Computed values

* K₄MgCo₃F₁₂ (C2): PBE+U magnetic moment 0.15 μB per atom
* Na₄CoP₂O₈ (P1̄): r2SCAN magnetic moment 0.20 μB per atom
* CoNiSi (Amm2), with the lattice vectors of PtNiSi: r2SCAN magnetic moment 0.36 μB per atom
* CoZnOTe (P3m1): PBEsol magnetic moment 0.60 μB per atom